1. wurtzite-derived beryllium silicon nitride: diffusion Monte Carlo on cohesion (with LDA's fixed nodes) atomisation energy per atom calculated with diffusion QMC 5.86 eV/atom
2. PbSb2O6-type CaSb2O6 (P-31m): diffusion Monte Carlo on cohesion (with LDA's fixed nodes) atomisation energy per atom calculated with diffusion QMC 4.86 eV/atom
3. NaAgF4 (C2/m): diffusion Monte Carlo on cohesion (with LDA's fixed nodes) atomisation energy per atom calculated with diffusion QMC 2.88 eV/atom
4. KSeO3 (P21/m): diffusion Monte Carlo on cohesion (with LDA's fixed nodes) atomisation energy per atom calculated with diffusion QMC 3.61 eV/atom
5. cyanuric chloride (C2/c, no. 15): diffusion Monte Carlo on cohesion (with LDA's fixed nodes) atomisation energy per atom calculated with diffusion QMC 4.45 eV/atom
6. antimony pentoxide (C2/c, no. 15): diffusion Monte Carlo on cohesion (with LDA's fixed nodes) atomisation energy per atom calculated with diffusion QMC 4.26 eV/atom; vs lab value: cohesive energy = 4.2 eV per atom
7. ScHS (P-6m2, no. 187): diffusion Monte Carlo on cohesion (with LDA's fixed nodes) atomisation energy per atom calculated with diffusion QMC 4.60 eV/atom
8. ScOCl (Pmmn): diffusion Monte Carlo on cohesion (with LDA's fixed nodes) atomisation energy per atom calculated with diffusion QMC 5.85 eV/atom
9. boron subarsenide (R-3m, no. 166): diffusion Monte Carlo on cohesion (with LDA's fixed nodes) atomisation energy per atom calculated with diffusion QMC 5.80 eV/atom
10. dichlorine hexoxide (P1, no. 1): diffusion Monte Carlo on cohesion (with LDA's fixed nodes) atomisation energy per atom calculated with diffusion QMC 2.01 eV/atom
11. TeSe3O8 (Pm, no. 6): diffusion Monte Carlo on cohesion (with LDA's fixed nodes) atomisation energy per atom calculated with diffusion QMC 3.34 eV/atom
12. Ca2NF (R-3m): diffusion Monte Carlo on cohesion (with LDA's fixed nodes) atomisation energy per atom calculated with diffusion QMC 4.53 eV/atom